formula, system, theory, remark, electron potential energy in vacuum outside the positive polar surface minus that outside the negative one [eV]
a free-standing (111) film of 5 cation layers cut from polar orthorhombic (Pca21) HfO2, "polar axis c, with 1 × (3 O replaced by 2 N) on each face per 45 Å² cell", PBEsol on r²SCAN+rVV10 geometries, not checked against measurements, -1.35